Computed values

Within PET-MAD-S 1.6 (machine-learned potential), Ga<sub>6</sub>IrTeSe (space group P-62c) is found to have a wavenumber of the lowest-lying optical phonon at the Brillouin zone centre (negative if imaginary) of 47.72 1/cm. Within DFT (r2SCAN), Fe<sub>3</sub>IrN (space group Pm-3m) (remark: doubtful) is found to have a wavenumber of the lowest-lying optical phonon at the Brillouin zone centre (negative if imaginary) of 127.2 1/cm.